Simulation summary

[PBEsol + Landauer transport] Cl at the Σ3 (110) twist grain boundary in bcc Mo, substituting for Mo, 1.19 solute atoms per nm² (remark: the same calculation in r2SCAN missed its lab check on pure metals' clean boundaries; may not be converged): specific resistance added to the clean boundary's = 0.186 fΩ m², specific resistance = 0.927 fΩ m², mean electron reflection probability = 52.6 %, Landauer conductance per area = 0.5674 ×10¹⁵ S/m²